r2SCAN+rVV10 run on a free-standing (001) film of 6 cation layers cut from monoclinic (P21/c) Hf0.5Zr0.5O2, Hf and Zr in alternate planes, with 2 × (O added as a peroxide) on each face per 27 Å² cell (remark: not checked against measurements) finished: surface stress fxx (x along the 5.11 Å cell edge, tensile > 0) = -0.95 N/m, diagonal component of the surface stress tensor perpendicular to the 5.11 Å lattice vector (tension taken as positive) = 2.62 N/m, abs. shear surface stress (along the 5.11 Å cell axis) = 2.41 N/m